## sapphire (alumina), Ca–vacancy complex (Ca_Al–V_O), charge 0, spin 1/2, about C1 symmetry, nucleus: O with 4 Al at 1.91 to 1.97 Å, 4.22 Å from the atom with the most spin
HSE results
¹⁷O isotropic hyperfine coupling constant: -27.2 MHz
¹⁷O anisotropic HFCC A_aniso (A∥ = A_iso + 2A_aniso): -4.26 MHz
electric quadrupole interaction constant eQV_zz/h of O-17: 2.89 MHz
ηQ: 0.31
∫(ρ↑ − ρ↓) dV over the atom's Voronoi cell: 0.033 electrons
s-orbital spin population in the atom's PAW sphere: 0.003 electrons

## HfO2 (space group Pca21), F on O's site next to Ti on Hf's site, charge 0, spin 1/2, on the O site with 3 Hf at a mean 2.10 Å, about C1 symmetry, nucleus: O with 1 Ti at 2.09 Å and 3 Hf at 2.11 to 2.22 Å, 2.09 Å from the atom with the most spin
r2SCAN on HSE06 geometries results
remark: the electron may be partly the host's own; in a test radical the isotropic part was over 25% off the all-electron value
¹⁷O isotropic hyperfine coupling constant: -0.73 MHz
¹⁷O anisotropic HFCC A_aniso (A∥ = A_iso + 2A_aniso): -3.06 MHz